Calculated properties

Crystal  System  Functional  Remark  Result
elementary step cyclo[CCHCH(O)CHCH]* + O* -> cyclo[CCCH(O)CHCH]* + OH* on the Ru(10-11) surface  -  rev-vdW-DF2  not checked against measurements  ΔrE for separately adsorbed species 0.84 eV
bare Mo(110)  reaction HfCl4 → HfCl3* + Cl* at a full inhibitor layer of butylphosphonic acid (bound by BuPO3H2 → PC4H10O3* + ½ H2; 5.9 per nm²), 1.54 nm² cell  rev-vdW-DF2//r2SCAN+rVV10  not checked against measurements; a product has no bond to the surface, and might desorb; includes a rearrangement of the surface; the inhibitors move aside, over an unknown barrier  E(adsorbed products) − E(separated reactants) -0.26 eV